Simulation summary

defect chalcopyrite HgAl₂Se₄ was studied in DFT-LDA, where its heat of formation equals -0.7 eV/atom.
Within PET-OMat-S (machine-learned potential), Bi2OSe2 (space group Cmc21) is found to have a modulus of rigidity (Hill average) of 23.24 GPa, a Hill Young's modulus EH of 56.39 GPa, a Hill-averaged Poisson ratio of 0.213, a vL (polycrystal) of 2.879 km s⁻¹, a polycrystalline shear wave velocity of 1.738 km s⁻¹ and a θD from the mean sound velocity of 194.2 K.
Within DFT (r2SCAN), Ba₃SrTa₂S₉ (space group P-3m1) is found to have a mass density of 4.669 g cm⁻³, an average nearest-neighbor distance ⟨dNN⟩ of 2.603 Å, a cell parameter a of 6.988 Å, a c-axis lattice parameter of 9.671 Å and a first-shell ⟨d⟩ at the S site of 2.459 Å.
ordered Ga₁.₅Al₀.₅NSb (space group Cmm2) was studied in DFT-LDA, where its lowest zone-center optical phonon frequency (negative if imaginary) equals -151.8 cm⁻¹.